1. Hf₂CoRhBi₂ (No. 6): HSE06 calculated E_gap 0.95 eV
2. SnSb₃As (No. 9): HSE06 calculated E_gap 0.55 eV
3. CrHCl₄ (No. 15): HSE06 calculated E_gap 4.11 eV
4. Na2BaPuBr8 (P2/m): HSE06 calculated E_gap 1.05 eV
5. FrK4I5 (Immm): r2SCAN+rVV10 calculated E_gap 4.32 eV
6. YSbO₂S (No. 11): HSE06 calculated E_gap 2.82 eV
7. Mn₃Ta₂Se₈ (No. 55): HSE06 calculated E_gap 0.00 eV
8. Sr₂Pb₂DyCu₃O₈ (No. 123): HSE06 (remark: 4f levels left out) calculated E_gap 2.21 eV